Calculated properties

NbNiCuAl in F-43m, (110) surface, 10.6 Å film
functional: MGGAC
density of states within about 0.2 eV of the Fermi level: 0.418 states/eV per atom